Simulation summary

At the r2SCAN+rVV10 level, Ga-substituted m-phase HfO2 (P21/c) with a Ga cation fraction of 18.8% and a compensating O-vacancy fraction of 4.69% (zero external stress, random alloy modelled by one Hf26Ga6O61 SQS) shows a mean static permittivity (at fixed strain) of 16.6, a lowest principal static permittivity (at fixed strain) of 14.9, a middle principal static permittivity (at fixed strain) of 16.9 and a highest principal static permittivity (at fixed strain) of 18.0.
According to r2SCAN, polar orthorhombic (Pca21) HfO2 with Gd on 3.12% of the cation sites and F on 1.56% of the anion sites (stress-free, one quasi-random Hf31GdO63F cell) has a mean static permittivity (at fixed strain) of 21.6, a static permittivity along the long axis a (at fixed strain) of 19.1, a static permittivity along b (at fixed strain) of 23.5 and a static permittivity along the polar axis c (at fixed strain) of 22.2.
According to LDA, TiO2 in the rutile structure with 4 Ta in place of Ti and 1 vacant Ti site for every 12 formula units (lowest arrangement found, stress-free, space group Pmmm, the ideal rutile cell's axes a ≤ b, single domain at 0 K and fixed strain) (remark: the same calculation in r2SCAN+rVV10 missed its lab check; the rutile cell can't hold a distortion that may lower it; functionals disagree on whether it's polar; undoped rutile TiO2 comes out much too soft) has a mean static permittivity of 237, a static permittivity along a of 233, a static permittivity along b of 233 and a static permittivity along c of 244.
At the PBEsol level, tetragonal (P42/nmc) HfO2 with Ca on 3.12% of the cation sites and compensating vacancies on 1.56% of the O sites (clamped to the polar phase's (111) plane at +3% biaxial strain, in its own lowest orientation, one quasi-random Hf31CaO63 cell) (remark: the same calculation in r2SCAN+rVV10 missed its lab check; the tetragonal cell is distorted, and is tetragonal only on average) shows a mean static permittivity (at fixed strain) of 26.6, a static permittivity normal to the film (at fixed strain, with its fourfold axis at about 55° to the film's normal) of 23.5, a lowest principal static permittivity (at fixed strain) of 22.1, a middle principal static permittivity (at fixed strain) of 26.2 and a highest principal static permittivity (at fixed strain) of 31.5.
At the LDA level, HfO2:Ti (Pca2₁, Ti on 12.5% of cation sites) ((001) film, in-plane biaxial strain 0%, a single quasi-random Hf28Ti4O64 configuration) (remark: not checked against measurements) shows a mean static permittivity (at fixed strain) of 24.5, a static permittivity normal to the film (at fixed strain) of 24.1, a mean optical permittivity of 5.48, a static permittivity along the long axis a (at fixed strain) of 22.0, a static permittivity along b (at fixed strain) of 27.4 and a static permittivity along the polar axis c (at fixed strain) of 24.1.
At the LDA level, m-Hf0.5Zr0.5O2 (space group P21/c) with uncompensated oxygen vacancies at 3.12% of oxygen sites (εxx = εyy = +2% referred to the polar phase's (001) plane, this phase's own lowest-energy orientation, one SQS realization, Hf16Zr16O62) (remark: not checked against measurements) shows a mean static permittivity (at fixed strain) of 18.8, a static permittivity normal to the film (at fixed strain, with its long axis in the film's plane and its twofold axis in the film's plane) of 21.9, a mean optical permittivity of 5.69, a lowest principal static permittivity (at fixed strain) of 15.7, a middle principal static permittivity (at fixed strain) of 18.9 and a highest principal static permittivity (at fixed strain) of 21.9.
According to LDA, charge-compensated Mo-doped monoclinic ZrO2 (P21/c) with Mo on 6.25% of the metal sites and metal vacancies on 3.12% of the metal sites (zero external stress, random alloy modelled by one Zr29Mo2O64 SQS) has a mean static permittivity (at fixed strain) of 20.5, a lowest principal static permittivity (at fixed strain) of 17.4, a middle principal static permittivity (at fixed strain) of 21.6 and a highest principal static permittivity (at fixed strain) of 22.6.
According to r2SCAN, tetragonal (P42/nmc) ZrO2 doped with 6.25 at.% Si (cation basis) (εxx = εyy = 0% referred to the polar phase's (001) plane, this phase's own lowest-energy orientation, one SQS realization, Zr30Si2O64) (remark: the same calculation in r2SCAN+rVV10 missed its lab check; the tetragonal cell is distorted, and is tetragonal only on average) has a mean static permittivity (at fixed strain) of 40.4, a static permittivity normal to the film (at fixed strain, with its fourfold axis in the film's plane) of 46.8, a lowest principal static permittivity (at fixed strain) of 19.4, a middle principal static permittivity (at fixed strain) of 34.4 and a highest principal static permittivity (at fixed strain) of 67.3.